Relaxed structures from a DFT study of interstitial Al at the C core of the basal 30° Shockley partial in SiC (P63mc)

They can include metastable forms and reference structures, such as a clean host or a free molecule. Learned potentials proposed many of the starting structures, and made any amorphous part.

The defect in the dipole's cell (AlC448Si448, charge -3), relaxed in r2SCAN:
897
Lattice="19.1785 -20.1684 -0.681 18.2296 20.1684 0.7312 0 0 12.3107" pbc="T T T"
C 20.722 -0.314 0.016
Si 20.825 -2.201 0.142
C 15.422 -0.362 0.082
C 17.258 -17.959 0.191
Si 20.821 -17.332 0.188
C 20.87 -15.44 0.244
C 20.907 -5.356 0.25
Si 19.112 -4.731 0.241
C 19.068 -2.84 0.171
C 24.441 -2.8 0.19
Si 15.499 -2.235 0.21
Si 26.213 -2.137 0.2
C 15.543 -15.437 0.289
Si 19.102 -14.809 0.259
C 19.132 -12.915 0.293
C 24.486 -12.918 0.305
Si 15.58 -12.289 0.331
Si 20.917 -12.289 0.29
C 15.592 -10.409 0.333
C 20.929 -10.398 0.304
Si 17.369 -9.775 0.309
Si 22.712 -9.761 0.322
C 17.37 -7.888 0.294
C 22.709 -7.86 0.318
Si 15.588 -7.266 0.314
Si 20.922 -7.244 0.289
C 15.58 -5.395 0.29
Si 13.796 -4.768 0.346
Si 24.478 -4.696 0.282
C 13.772 -2.91 0.322
C 13.801 -12.906 0.373
C 10.256 -10.388 0.443
C 26.282 -10.4 0.375
Si 12.037 -9.77 0.39
Si 28.069 -9.772 0.439
C 12.037 -7.896 0.377
Si 10.26 -7.271 0.44
Si 26.287 -7.213 0.389
C 26.286 -5.299 0.359
C 10.278 -0.434 0.413
C 28.067 -7.856 0.47
C 10.26 -5.412 0.458
Si 8.5 -4.754 0.532
Si 29.898 -4.703 0.542
Si 10.287 -2.245 0.508
C 31.675 -5.355 0.594
C 8.504 -2.883 0.589
C 29.941 -2.804 0.604
C 3.22 -2.84 0.67
Si 5.007 -2.21 0.662
Si 31.754 -2.195 0.69
C 5.056 -0.318 0.741
Si 8.64 0.247 0.713
C 31.877 -0.299 0.837
Si 3.317 0.316 0.769
Si 35.415 0.319 0.839
Si 30.141 0.343 0.912
C 8.772 2.148 0.933
C 3.402 2.208 0.861
Si 7.011 2.8 0.907
Al 11.655 0.819 1.022
C 30.199 2.241 1.029
Si 33.732 2.844 0.963
C 7.056 4.701 0.974
Si 5.284 5.344 0.952
Si 7.103 7.859 1.027
Si 28.478 2.974 1.147
Si 10.676 5.27 1.073
Si 32.011 5.375 1.075
C 10.679 7.201 1.1
C 12.474 4.712 1.198
C 28.488 4.829 1.169
Si 26.707 5.425 1.247
C 26.706 7.301 1.241
Si 12.473 7.818 1.188
Si 28.485 7.911 1.184
C 12.463 9.738 1.202
Si 24.929 10.411 1.241
C 24.935 12.29 1.242
Si 12.473 12.914 1.243
C 25.003 2.254 1.32
C 17.868 4.717 1.348
C 23.184 4.755 1.326
Si 16.071 5.331 1.312
Si 21.402 5.371 1.343
C 16.049 7.236 1.266
C 21.385 7.265 1.311
Si 17.821 7.866 1.298
Si 23.152 7.901 1.29
C 17.818 9.76 1.29
C 23.152 9.781 1.274
Si 14.246 10.375 1.254
Si 19.596 10.397 1.295
C 14.253 12.283 1.278
C 19.606 12.292 1.306
Si 17.829 12.911 1.31
Si 23.165 12.919 1.283
C 17.854 14.802 1.342
C 23.181 14.8 1.315
Si 16.083 15.434 1.339
Si 21.418 15.437 1.345
Si 25.078 0.354 1.442
C 14.454 2.123 1.401
C 19.716 2.212 1.426
Si 17.912 2.822 1.422
Si 23.225 2.866 1.375
C 16.131 17.331 1.401
Si 17.922 17.962 1.42
C 23.353 -0.297 1.531
Si 19.815 0.317 1.539
C 17.993 19.858 1.497
C 18.08 -0.328 1.582
Si 14.523 0.238 1.621
C 19.916 -17.96 1.715
Si 18.157 -17.331 1.737
C 21.743 -2.824 1.703
Si 18.159 -2.213 1.699
Si 23.507 -2.181 1.694
C 18.203 -15.441 1.793
Si 16.438 -14.806 1.827
Si 21.778 -14.812 1.792
C 21.807 -12.913 1.826
Si 18.246 -12.291 1.838
Si 23.598 -12.292 1.844
C 18.259 -10.406 1.846
Si 20.038 -9.768 1.841
C 20.036 -7.875 1.83
Si 18.252 -7.256 1.826
C 18.239 -5.374 1.793
C 23.589 -5.334 1.823
Si 16.45 -4.746 1.811
Si 21.788 -4.718 1.782
C 16.415 -2.863 1.753
C 27.211 -2.721 1.819
Si 12.876 3.007 1.838
C 16.464 -12.916 1.861
Si 12.92 -12.273 1.924
C 12.927 -10.4 1.92
C 23.605 -10.393 1.865
Si 14.705 -9.776 1.878
Si 25.392 -9.76 1.906
C 14.706 -7.897 1.863
C 25.39 -7.846 1.916
Si 12.925 -7.276 1.906
Si 23.601 -7.23 1.861
C 12.921 -5.417 1.901
Si 27.195 -4.656 1.904
Si 12.878 -2.25 1.862
C 12.867 -0.418 1.886
Si 9.367 -9.761 1.992
C 9.369 -7.888 1.989
Si 7.598 -7.257 2.043
Si 28.968 -7.229 2.028
C 28.979 -5.32 2.049
Si 11.15 -4.774 1.983
C 11.14 -2.925 2.019
C 7.606 -5.389 2.072
Si 5.848 -4.736 2.123
Si 29.053 -2.162 2.145
Si 32.583 -4.728 2.158
C 5.869 -2.851 2.181
C 32.631 -2.828 2.227
Si 2.355 -2.206 2.222
Si 7.659 -2.225 2.154
C 7.703 -0.343 2.241
Si 34.43 -2.205 2.267
C 2.416 -0.311 2.295
Si 0.665 0.317 2.316
Si 5.982 0.299 2.289
C 34.514 -0.309 2.365
Si 32.758 0.327 2.403
Si 27.638 0.552 2.351
C 6.086 2.192 2.423
Si 4.324 2.827 2.417
C 29.275 -0.294 2.457
C 32.838 2.217 2.497
Si 9.741 2.712 2.534
C 4.371 4.722 2.476
Si 7.99 5.304 2.532
Si 31.088 2.861 2.569
C 9.78 4.642 2.589
C 31.119 4.749 2.62
C 7.997 7.224 2.568
Si 9.788 7.842 2.629
C 11.532 2.016 2.724
C 27.621 2.37 2.709
Si 29.366 5.421 2.701
C 13.379 7.218 2.743
C 29.373 7.296 2.713
C 9.783 9.756 2.664
Si 11.569 10.38 2.732
Si 25.852 2.92 2.83
C 25.827 4.793 2.804
Si 13.395 5.266 2.791
Si 24.052 5.4 2.849
C 18.721 7.251 2.845
C 24.043 7.286 2.827
Si 15.146 7.849 2.797
Si 20.49 7.883 2.847
Si 25.816 7.912 2.786
C 15.145 9.753 2.799
C 20.488 9.771 2.833
C 25.817 9.784 2.772
Si 16.924 10.387 2.826
Si 22.264 10.408 2.818
C 11.57 12.295 2.765
C 16.933 12.288 2.843
C 22.272 12.296 2.824
Si 15.153 12.907 2.828
Si 20.5 12.918 2.847
C 22.365 2.231 2.933
C 15.224 4.718 2.86
C 20.53 4.735 2.893
Si 18.739 5.352 2.885
C 15.179 14.803 2.861
C 20.521 14.804 2.879
Si 18.754 15.435 2.892
C 18.796 17.33 2.949
C 26.061 -0.246 2.995
C 17.079 2.2 2.987
Si 15.253 2.815 2.951
Si 20.579 2.844 2.953
C 20.718 -0.313 3.099
Si 17.19 0.305 3.112
Si 22.455 0.335 3.051
Si 20.824 -2.199 3.221
C 15.48 -0.359 3.171
C 17.258 -17.959 3.266
Si 20.822 -17.333 3.264
C 20.871 -15.441 3.321
Si 19.103 -14.81 3.336
C 20.907 -5.356 3.329
Si 19.113 -4.731 3.32
C 19.07 -2.84 3.251
C 24.456 -2.787 3.267
Si 15.519 -2.237 3.291
Si 26.24 -2.118 3.284
Si 11.868 0.13 3.335
C 15.544 -15.437 3.365
C 19.132 -12.915 3.371
C 24.489 -12.92 3.383
Si 15.58 -12.289 3.409
Si 20.918 -12.289 3.367
C 15.593 -10.409 3.412
C 20.929 -10.399 3.381
Si 17.369 -9.775 3.386
Si 22.712 -9.762 3.398
C 17.37 -7.888 3.371
C 22.709 -7.862 3.395
Si 15.589 -7.267 3.391
Si 20.922 -7.245 3.366
C 15.582 -5.395 3.369
C 26.288 -5.299 3.435
Si 13.8 -4.771 3.417
Si 24.484 -4.689 3.359
C 13.782 -2.908 3.389
C 13.802 -12.906 3.45
C 10.256 -10.388 3.521
C 26.284 -10.4 3.452
Si 12.036 -9.77 3.469
Si 28.07 -9.771 3.515
C 12.036 -7.897 3.456
C 28.068 -7.855 3.547
Si 10.261 -7.266 3.518
Si 26.288 -7.212 3.465
C 10.263 -5.403 3.538
Si 8.495 -4.76 3.609
Si 29.896 -4.704 3.624
Si 10.265 -2.265 3.586
C 31.674 -5.354 3.672
C 8.493 -2.897 3.669
C 3.223 -2.84 3.749
C 29.937 -2.805 3.694
Si 5.012 -2.211 3.737
C 10.265 -0.489 3.656
Si 31.748 -2.191 3.775
C 5.068 -0.319 3.816
Si 8.678 0.246 3.797
Si 3.324 0.314 3.845
C 31.857 -0.296 3.934
Si 35.417 0.319 3.914
C 3.405 2.206 3.936
Si 30.101 0.351 4.008
C 8.805 2.143 4.027
Si 7.032 2.796 3.988
Si 33.732 2.845 4.039
Si 5.29 5.342 4.027
C 30.202 2.239 4.113
C 7.066 4.698 4.051
Si 7.105 7.859 4.103
Si 12.614 2.828 4.247
Si 28.473 2.93 4.233
Si 10.686 5.3 4.173
Si 32.012 5.375 4.152
C 10.679 7.221 4.175
C 12.463 4.732 4.331
C 28.483 4.804 4.251
Si 26.709 5.42 4.325
C 26.707 7.298 4.318
Si 12.474 7.839 4.257
Si 28.484 7.912 4.261
C 12.463 9.751 4.281
Si 14.247 10.38 4.33
Si 24.929 10.412 4.319
C 24.935 12.293 4.32
Si 12.473 12.915 4.32
C 25.003 2.263 4.395
C 17.877 4.723 4.439
C 23.184 4.756 4.404
Si 16.083 5.344 4.394
Si 21.402 5.372 4.422
C 16.055 7.246 4.353
C 21.385 7.266 4.389
Si 17.826 7.87 4.378
Si 23.152 7.902 4.367
C 17.82 9.764 4.369
C 23.152 9.782 4.352
Si 19.597 10.398 4.373
C 14.254 12.287 4.356
C 19.606 12.293 4.384
Si 17.83 12.912 4.388
Si 23.166 12.92 4.36
C 17.854 14.803 4.42
C 23.182 14.801 4.393
Si 16.083 15.434 4.416
Si 21.419 15.437 4.423
Si 25.118 0.371 4.503
C 14.405 2.154 4.493
C 19.728 2.214 4.515
Si 17.932 2.829 4.509
Si 23.226 2.867 4.451
C 16.131 17.33 4.477
Si 17.922 17.962 4.496
C 23.374 -0.288 4.594
Si 19.821 0.318 4.626
C 17.993 19.857 4.572
C 18.089 -0.327 4.674
Si 14.569 0.271 4.681
C 19.914 -17.959 4.79
Si 18.155 -17.331 4.813
C 16.42 -2.86 4.837
C 21.747 -2.821 4.779
Si 18.165 -2.213 4.781
Si 23.512 -2.173 4.768
C 12.879 -0.419 4.774
C 18.202 -15.441 4.87
Si 16.437 -14.807 4.904
Si 21.777 -14.811 4.868
C 16.464 -12.916 4.938
C 21.807 -12.912 4.903
Si 18.245 -12.291 4.915
Si 23.597 -12.291 4.92
C 18.259 -10.406 4.923
C 23.606 -10.392 4.942
Si 20.038 -9.768 4.918
C 14.705 -7.895 4.94
C 20.036 -7.875 4.907
Si 18.252 -7.255 4.904
Si 23.601 -7.229 4.937
C 18.239 -5.373 4.872
C 23.59 -5.334 4.897
Si 16.451 -4.746 4.891
Si 21.791 -4.716 4.859
C 27.202 -2.731 4.9
Si 12.895 -2.282 4.928
Si 12.921 -12.272 5.001
C 12.928 -10.4 4.998
Si 14.705 -9.775 4.956
Si 25.392 -9.758 4.982
C 25.39 -7.845 4.993
Si 12.925 -7.273 4.983
C 12.923 -5.41 4.976
Si 27.192 -4.659 4.982
Si 9.367 -9.761 5.07
C 9.368 -7.887 5.065
Si 7.598 -7.256 5.123
Si 28.967 -7.23 5.106
C 28.976 -5.323 5.128
Si 11.15 -4.769 5.07
C 11.144 -2.909 5.112
C 7.607 -5.385 5.155
Si 5.848 -4.735 5.202
Si 32.585 -4.729 5.235
Si 7.658 -2.221 5.226
Si 29.024 -2.15 5.224
C 5.871 -2.85 5.262
C 32.636 -2.831 5.303
Si 2.353 -2.206 5.298
Si 34.433 -2.205 5.343
C 7.708 -0.337 5.319
C 2.413 -0.311 5.368
C 34.522 -0.309 5.44
Si 0.662 0.318 5.391
Si 5.979 0.301 5.367
C 29.162 -0.263 5.518
Si 32.771 0.328 5.472
C 6.083 2.194 5.493
Si 4.32 2.829 5.49
C 32.842 2.219 5.574
Si 9.787 2.731 5.607
Si 31.092 2.863 5.643
C 4.37 4.724 5.551
Si 7.986 5.31 5.613
C 7.996 7.229 5.647
C 9.77 4.659 5.668
C 31.121 4.751 5.696
Si 9.787 7.848 5.707
C 9.782 9.759 5.744
C 11.645 2.159 5.772
C 27.592 2.374 5.783
Si 13.376 5.333 5.847
Si 29.367 5.424 5.77
C 13.377 7.239 5.819
C 29.374 7.298 5.788
C 25.817 9.785 5.849
Si 11.569 10.385 5.811
C 11.57 12.298 5.844
Si 25.838 2.931 5.905
C 15.186 4.709 5.928
C 25.822 4.8 5.884
Si 24.049 5.404 5.928
C 18.724 7.254 5.926
C 24.042 7.288 5.904
Si 15.153 7.861 5.877
Si 20.493 7.884 5.926
Si 25.816 7.912 5.863
C 15.145 9.759 5.878
C 20.489 9.772 5.911
Si 16.925 10.39 5.904
Si 22.264 10.409 5.896
C 16.934 12.289 5.921
C 22.272 12.297 5.901
Si 15.154 12.908 5.906
Si 20.5 12.918 5.924
C 15.18 14.803 5.939
C 22.372 2.231 6.015
Si 15.243 2.807 6.02
Si 20.585 2.846 6.038
C 20.535 4.737 5.976
Si 18.746 5.355 5.968
C 20.52 14.804 5.956
Si 18.753 15.436 5.969
C 18.794 17.33 6.026
C 25.954 -0.284 6.052
Si 11.838 0.265 6.083
Si 22.468 0.336 6.124
Si 27.593 0.556 6.146
C 17.057 2.202 6.059
C 20.728 -0.312 6.18
Si 17.172 0.303 6.193
C 17.258 -17.959 6.345
Si 20.817 -17.331 6.339
C 19.073 -2.839 6.332
C 24.441 -2.8 6.346
Si 20.829 -2.2 6.301
C 15.446 -0.347 6.253
C 15.543 -15.437 6.444
C 20.869 -15.439 6.397
Si 19.101 -14.809 6.413
C 19.132 -12.914 6.448
Si 20.917 -12.288 6.444
C 17.37 -7.887 6.449
Si 20.922 -7.244 6.444
C 15.581 -5.392 6.447
C 20.908 -5.356 6.406
Si 19.114 -4.731 6.398
Si 24.478 -4.696 6.437
Si 15.516 -2.23 6.371
Si 26.213 -2.137 6.356
C 13.801 -12.906 6.528
C 24.485 -12.915 6.46
Si 15.58 -12.289 6.486
Si 26.28 -12.303 6.499
C 15.592 -10.409 6.489
C 20.929 -10.398 6.458
C 26.282 -10.397 6.529
Si 12.036 -9.77 6.546
Si 17.369 -9.774 6.464
Si 22.712 -9.761 6.475
C 12.036 -7.896 6.533
C 22.71 -7.86 6.473
Si 15.588 -7.266 6.469
Si 26.287 -7.212 6.544
C 26.286 -5.299 6.514
Si 13.8 -4.766 6.495
C 13.782 -2.895 6.463
C 10.256 -10.388 6.598
Si 28.069 -9.77 6.595
C 28.067 -7.855 6.627
Si 10.259 -7.269 6.595
C 10.261 -5.405 6.615
C 31.675 -5.354 6.75
Si 8.502 -4.747 6.686
Si 29.898 -4.702 6.697
C 8.512 -2.864 6.744
Si 10.289 -2.228 6.681
C 3.219 -2.84 6.825
C 29.941 -2.803 6.759
Si 5.004 -2.209 6.813
Si 31.754 -2.195 6.845
C 10.315 -0.355 6.878
C 5.053 -0.317 6.886
Si 3.313 0.316 6.918
Si 8.618 0.289 6.867
C 31.877 -0.299 6.993
Si 35.415 0.319 6.993
C 3.397 2.208 7.008
Si 30.141 0.343 7.068
C 8.777 2.173 7.081
Si 7.008 2.814 7.054
Si 33.732 2.844 7.118
C 7.053 4.711 7.128
Si 5.28 5.349 7.105
C 30.199 2.241 7.184
Si 10.68 5.3 7.233
Si 32.011 5.375 7.23
Si 12.495 2.795 7.347
Si 28.479 2.974 7.302
C 28.488 4.829 7.325
C 10.681 7.22 7.254
Si 12.469 7.843 7.34
Si 28.485 7.911 7.339
C 12.483 4.694 7.357
Si 26.708 5.425 7.402
C 16.052 7.239 7.429
C 26.707 7.301 7.396
Si 23.154 7.902 7.446
C 12.462 9.752 7.36
C 17.818 9.762 7.446
C 23.152 9.782 7.43
Si 14.247 10.382 7.41
Si 24.929 10.411 7.396
C 14.254 12.287 7.434
C 24.934 12.291 7.397
Si 12.473 12.917 7.399
Si 23.165 12.92 7.438
C 14.329 2.189 7.546
C 25.005 2.254 7.477
Si 23.228 2.867 7.534
C 17.865 4.723 7.512
C 23.186 4.755 7.483
Si 16.066 5.334 7.47
Si 21.404 5.373 7.502
C 21.387 7.267 7.468
Si 17.824 7.868 7.456
Si 19.596 10.398 7.451
C 19.606 12.293 7.461
Si 17.829 12.912 7.466
C 17.854 14.803 7.498
C 23.18 14.801 7.469
Si 16.083 15.434 7.495
Si 21.417 15.437 7.5
Si 25.08 0.354 7.599
C 19.715 2.214 7.59
Si 17.914 2.829 7.587
C 16.13 17.331 7.556
Si 17.922 17.962 7.574
C 12.797 -0.38 7.713
C 18.074 -0.326 7.749
C 23.356 -0.297 7.69
Si 19.813 0.318 7.703
C 17.992 19.858 7.651
Si 14.487 0.289 7.755
C 19.914 -17.958 7.868
Si 18.155 -17.33 7.891
C 18.202 -15.44 7.948
Si 21.773 -14.809 7.946
C 18.238 -5.372 7.949
Si 21.789 -4.718 7.938
C 16.415 -2.858 7.913
C 21.744 -2.825 7.86
Si 18.16 -2.213 7.859
Si 23.509 -2.181 7.851
Si 16.438 -14.806 7.982
C 16.464 -12.915 8.016
C 21.804 -12.91 7.981
Si 18.245 -12.29 7.993
Si 23.595 -12.288 7.998
C 18.259 -10.405 8.001
C 23.604 -10.391 8.02
Si 14.704 -9.775 8.034
Si 20.037 -9.768 7.996
C 14.704 -7.895 8.017
C 20.036 -7.874 7.985
Si 18.251 -7.255 7.981
Si 23.6 -7.23 8.017
C 12.921 -5.41 8.05
C 23.59 -5.334 7.978
Si 16.449 -4.743 7.969
C 27.212 -2.721 7.974
Si 12.877 -2.236 7.993
Si 12.92 -12.273 8.079
C 12.927 -10.4 8.075
Si 9.366 -9.761 8.147
Si 25.391 -9.758 8.061
C 9.367 -7.888 8.142
C 25.389 -7.845 8.072
Si 12.925 -7.273 8.06
Si 11.15 -4.776 8.14
Si 27.195 -4.656 8.059
Si 7.597 -7.255 8.197
Si 28.967 -7.228 8.184
C 7.605 -5.382 8.225
C 28.979 -5.319 8.205
C 11.141 -2.916 8.177
Si 5.844 -4.736 8.278
Si 32.583 -4.728 8.314
C 5.863 -2.85 8.335
Si 7.644 -2.222 8.303
Si 29.054 -2.161 8.301
C 32.631 -2.828 8.383
Si 2.352 -2.205 8.376
Si 34.431 -2.205 8.422
C 2.412 -0.31 8.446
C 7.67 -0.334 8.378
Si 5.949 0.307 8.436
C 34.514 -0.309 8.521
Si 0.662 0.318 8.469
Si 11.262 0.253 8.474
Si 27.639 0.552 8.507
C 29.276 -0.295 8.612
Si 32.759 0.327 8.558
C 6.06 2.2 8.559
Si 4.306 2.834 8.563
C 4.362 4.728 8.628
C 32.838 2.217 8.652
Si 9.701 2.779 8.67
Si 31.088 2.861 8.725
C 9.748 4.685 8.738
Si 7.969 5.328 8.689
C 7.989 7.239 8.724
C 11.488 2.14 8.762
C 31.119 4.749 8.775
Si 9.785 7.844 8.788
C 9.782 9.756 8.823
C 27.622 2.37 8.865
Si 13.37 5.294 8.918
Si 29.366 5.421 8.856
C 13.366 7.214 8.894
C 29.373 7.296 8.869
Si 25.817 7.912 8.942
C 25.817 9.784 8.927
Si 11.567 10.384 8.89
C 11.57 12.297 8.922
Si 25.854 2.921 8.986
C 15.178 4.7 9.007
C 25.829 4.794 8.96
Si 18.74 5.354 9.043
Si 24.054 5.401 9.006
C 18.723 7.253 9.002
C 24.044 7.286 8.982
Si 15.145 7.847 8.954
Si 20.492 7.884 9.003
C 15.141 9.75 8.955
C 20.488 9.772 8.989
Si 16.922 10.385 8.982
Si 22.264 10.409 8.973
C 16.932 12.287 8.999
C 22.272 12.297 8.979
Si 15.153 12.908 8.984
Si 20.499 12.917 9.002
C 15.179 14.804 9.017
C 20.52 14.804 9.034
Si 18.753 15.435 9.047
C 17.026 2.199 9.13
C 22.365 2.231 9.09
Si 15.199 2.799 9.092
Si 20.579 2.845 9.112
C 20.53 4.736 9.051
C 18.794 17.33 9.104
C 26.063 -0.246 9.152
Si 22.453 0.335 9.208
C 15.403 -0.343 9.317
C 20.715 -0.314 9.257
Si 17.136 0.299 9.265
C 17.259 -17.958 9.422
Si 20.818 -17.33 9.419
C 19.068 -2.841 9.408
C 24.458 -2.787 9.423
Si 15.497 -2.225 9.441
Si 20.823 -2.201 9.378
Si 26.241 -2.118 9.44
C 15.544 -15.436 9.521
C 20.868 -15.439 9.476
Si 19.101 -14.809 9.492
C 19.131 -12.914 9.526
C 24.482 -12.913 9.538
Si 20.916 -12.288 9.523
C 20.929 -10.397 9.536
Si 17.369 -9.774 9.542
C 17.369 -7.887 9.526
Si 15.587 -7.265 9.547
Si 20.922 -7.245 9.522
C 15.577 -5.392 9.522
C 20.906 -5.357 9.484
Si 19.112 -4.731 9.476
Si 24.485 -4.69 9.514
C 13.768 -2.89 9.527
C 13.802 -12.906 9.606
Si 15.58 -12.289 9.564
Si 26.278 -12.303 9.58
C 15.592 -10.409 9.566
C 26.281 -10.397 9.609
Si 12.037 -9.769 9.623
Si 22.711 -9.761 9.554
C 12.036 -7.895 9.61
C 22.709 -7.861 9.551
Si 26.288 -7.213 9.621
C 26.288 -5.299 9.59
Si 13.795 -4.758 9.567
C 10.256 -10.387 9.676
Si 28.069 -9.772 9.673
C 28.068 -7.856 9.704
Si 10.258 -7.271 9.671
C 10.258 -5.408 9.688
Si 10.266 -2.297 9.74
C 31.674 -5.355 9.828
Si 8.492 -4.76 9.763
Si 29.896 -4.704 9.78
C 8.489 -2.887 9.817
C 29.937 -2.805 9.85
C 10.212 -0.444 9.774
C 3.219 -2.84 9.903
Si 5.004 -2.209 9.893
Si 31.749 -2.191 9.93
Si 8.545 0.275 9.938
C 5.051 -0.316 9.966
Si 3.311 0.317 9.998
C 31.858 -0.296 10.09
Si 35.417 0.319 10.07
C 3.398 2.21 10.09
C 8.716 2.164 10.134
Si 6.975 2.815 10.125
Si 30.102 0.351 10.163
Si 33.732 2.845 10.195
C 7.043 4.712 10.203
Si 5.275 5.352 10.183
C 30.202 2.239 10.268
Si 10.672 5.28 10.315
Si 32.012 5.375 10.307
C 10.679 7.207 10.333
Si 12.427 2.674 10.414
Si 28.474 2.93 10.389
C 12.458 4.622 10.415
C 28.484 4.804 10.406
Si 12.465 7.834 10.417
Si 28.485 7.913 10.416
C 12.461 9.745 10.436
C 25.003 2.263 10.55
Si 16.061 5.326 10.546
Si 26.71 5.42 10.481
C 16.049 7.232 10.504
C 21.386 7.267 10.544
C 26.708 7.298 10.474
Si 17.822 7.865 10.533
Si 23.153 7.902 10.523
C 17.817 9.76 10.524
C 23.152 9.782 10.507
Si 14.245 10.377 10.487
Si 19.595 10.397 10.529
Si 24.929 10.412 10.473
C 14.253 12.284 10.512
C 19.605 12.292 10.539
C 24.935 12.293 10.474
Si 12.473 12.915 10.477
Si 17.828 12.91 10.544
Si 23.165 12.92 10.515
C 23.18 14.8 10.547
C 14.289 2.157 10.618
Si 23.227 2.867 10.606
C 17.862 4.718 10.585
C 23.185 4.756 10.558
Si 21.403 5.373 10.577
C 17.854 14.802 10.576
Si 16.083 15.433 10.572
Si 21.417 15.437 10.578
C 16.131 17.33 10.633
C 23.374 -0.289 10.748
Si 25.118 0.371 10.658
C 19.71 2.212 10.661
Si 17.908 2.823 10.657
Si 17.922 17.962 10.652
C 17.993 19.858 10.728
C 18.062 -0.33 10.817
Si 14.415 0.253 10.836
Si 19.802 0.315 10.775
C 19.915 -17.959 10.948
C 21.747 -2.822 10.934
Si 18.151 -2.215 10.933
Si 23.512 -2.174 10.923
Si 18.156 -17.33 10.97
C 18.202 -15.441 11.026
Si 21.774 -14.81 11.025
C 18.236 -5.373 11.026
Si 16.446 -4.745 11.044
Si 21.79 -4.717 11.014
C 16.406 -2.861 10.984
C 12.819 -0.481 10.997
Si 16.437 -14.806 11.06
C 16.464 -12.916 11.094
C 21.804 -12.911 11.059
Si 18.245 -12.291 11.071
Si 23.595 -12.29 11.078
C 18.259 -10.406 11.078
C 23.605 -10.391 11.099
Si 14.705 -9.775 11.111
Si 20.037 -9.768 11.074
Si 25.391 -9.759 11.14
C 14.705 -7.896 11.095
C 20.035 -7.875 11.063
C 25.39 -7.845 11.15
Si 12.926 -7.271 11.137
Si 18.251 -7.255 11.059
Si 23.601 -7.23 11.093
C 12.923 -5.408 11.129
C 23.59 -5.335 11.053
Si 27.193 -4.66 11.138
C 27.203 -2.732 11.056
Si 12.88 -2.26 11.1
Si 12.921 -12.272 11.156
C 12.928 -10.4 11.153
Si 9.367 -9.762 11.225
C 9.368 -7.888 11.22
Si 11.146 -4.781 11.219
C 11.132 -2.933 11.249
Si 11.164 0.116 11.188
Si 7.598 -7.257 11.277
Si 28.967 -7.231 11.262
C 7.605 -5.386 11.307
C 28.977 -5.324 11.283
Si 5.845 -4.737 11.357
Si 32.585 -4.729 11.39
C 5.864 -2.852 11.414
Si 7.647 -2.226 11.39
Si 29.024 -2.15 11.379
C 32.637 -2.831 11.459
Si 2.353 -2.205 11.455
Si 34.434 -2.205 11.499
C 2.413 -0.31 11.527
C 7.665 -0.34 11.472
Si 0.662 0.318 11.549
Si 5.952 0.304 11.524
C 34.523 -0.309 11.596
Si 32.771 0.328 11.627
C 6.067 2.197 11.65
Si 4.311 2.832 11.648
C 29.162 -0.263 11.673
C 11.346 1.943 11.687
C 32.842 2.219 11.73
Si 9.678 2.726 11.716
C 4.365 4.726 11.708
Si 31.092 2.863 11.799
C 9.749 4.651 11.813
Si 7.975 5.312 11.766
C 7.992 7.229 11.8
C 27.592 2.374 11.938
C 31.121 4.751 11.852
Si 29.368 5.424 11.926
C 29.374 7.298 11.943
Si 9.786 7.838 11.867
C 9.782 9.752 11.9
C 25.822 4.8 12.039
Si 13.363 5.271 11.973
C 13.365 7.2 11.961
Si 15.142 7.842 12.028
Si 25.816 7.912 12.018
C 15.14 9.747 12.031
C 25.817 9.784 12.004
Si 11.568 10.379 11.969
C 11.57 12.294 11.999
Si 15.209 2.778 12.143
Si 25.838 2.931 12.06
C 15.175 4.684 12.082
C 20.532 4.735 12.125
Si 18.741 5.35 12.117
Si 24.05 5.404 12.082
C 18.722 7.25 12.078
C 24.042 7.288 12.06
Si 20.491 7.882 12.08
C 20.487 9.771 12.066
Si 16.921 10.383 12.06
Si 22.264 10.408 12.051
C 16.932 12.285 12.076
C 22.272 12.296 12.056
Si 15.153 12.906 12.062
Si 20.499 12.917 12.08
C 15.18 14.802 12.095
C 20.52 14.804 12.111
Si 18.753 15.435 12.125
C 25.954 -0.284 12.207
C 17.036 2.192 12.198
C 22.367 2.23 12.165
Si 20.578 2.843 12.185
C 18.794 17.33 12.181
Si 17.143 0.293 12.338
Si 22.463 0.335 12.274
Si 27.593 0.556 12.301
